Simulation summary

(111) face of silicon with one hydrogen atom chemisorbed on each outermost atom, band of the Si-H stretch of SiH bonded to three Si (4 modes per cell) at the reacting site before the step Si-H* + MoO2Cl2 → Si-MoO2Cl* + HCl, 1.2 nm² surface cell
functional: r²SCAN+rVV10
average length of the bonds undergoing the stretching vibration: 1.495 Å
k∥ (Cartesian, interatomic, along the bond): 15.9 eV/Å²